formula; symmetry; case; functional; remark; result
SrPd2Si2; No. 139; (100) facet, 6.4 Å thick; SevenNet-l3i5 (machine-learned potential); -; E_surf 0.81 J/m^2
HfV2H4; No. 88; substitutional Ni on the vanadium site, with 12.5% nickel; r2SCAN+SOC; -; electronic density of states near the Fermi level (within about 0.4 eV) 0.411 states/eV per atom
Zn8SSe7; No. 1; neutral native Se interstitial, 32-site supercell, all Δμ = 0 relative to the elemental phases; AM05; doubtful: it includes the strain energy of another functional's geometry; E_f 2.14 eV
WTiSiGe3; No. 5; (100) facet, 10.5 Å thick; optB86b-vdW; -; WF 4.62 eV
V2FeS4; No. 12; -; BLYP; doubtful; volume per atom 16.7 Å3/atom
Co5Pd; No. 164; (11-20) facet, 7.6 Å thick; DFT-HSE06; doubtful: the cells may be in different spin or electronic states, so their differences needn't come from the stated change; net magnetic moment μ 1.72 μ_B/atom
pyroxene CaZnGe2O6; -; (001) facet, 10.5 Å thick; DFT-r2SCAN; -; ionisation energy 6.51 eV
SnSCNF; Pnma; -; rev-vdW-DF2; -; enthalpy of formation -0.68 eV per atom
KPrS2; No. 166; (11-20) facet, 4.1 Å thick; DFT-PBEsol; -; E_surf 0.60 J/m^2
Pt6Ni2Al; -; (001)-oriented film, thickness t ≈ 8 Å (ordered-cell indices), Pd substitution at the outermost Pt sites; rMS-RPBEl; -; "electronic density of states near the Fermi level (within about 0.2 eV) 0.839 states/eV per atom; spin polarisation near the Fermi level -21.74 %; maximum site-projected spin moment 0.925 μB"
Ag6InSb; No. 187; substitutional Cu on the Ag site (site 1 of 2), 1/18 substitution; DFT-PBEsol; doubtful; substitutional energy 0.31 eV
Ba5Sr4Ca4; No. 2; neutral native Ba interstitial, 26-site supercell, all Δμ = 0 relative to the elemental phases; DFT-PBEsol; doubtful: the cells may differ in a second way, such as a distortion that only some of them made, so their differences needn't come from the stated change; E_f 0.59 eV
SrSO2; Aea2; -; LAK; doubtful; electron effective mass m* 5.47 m_0
ThCr2Si2-type ErFe2Ge2; No. 139; (100) facet, 3.9 Å thick; SevenNet-l3i5 (machine-learned potential); -; E_surf 1.36 J/m^2
Mo3Ni; Pm-3n; -; OFR2; -; electronic density of states near the Fermi level (within about 0.4 eV) 1.101 states/eV per atom
NaMgLaWO6; No. 12; substitutional Sr on the Na site, 1/4 substitution; DFT-PBEsol; doubtful: the moment doesn't fit the electron count, so bands are partly filled on this k-mesh; "total spin magnetic moment of the cell 0.642 μB; maximum site-projected spin moment 0.080 μB"